Computed values

HSE06 gives a Nb interstitial defect (Nbᵢ) in Si (elemental silicon) (ground-state structure at each charge state q) a one third of the trace of the isotropic elastic dipole tensor, Tr(P)/3, in the +2 charge state with the Fermi energy at the valence-band edge (positive if the defect expands the lattice) of 7.4 eV.